compound  symmetry  functional  length of lattice vector a [Å]  b [Å]  cell parameter along the c axis [Å]  ρ_calc [g/cm³]  mean NN distance [Å]  average distance d_avg from Sn to the 8 nearest atoms [Å]
NiSn4  Fmmm  DFT (r2SCAN)  6.209  6.215  12.27  7.488  2.700  2.994